Cs2S (Pnma), (010) surface, 13.2 Å film
functional: HSE03
ionization potential: 3.03 eV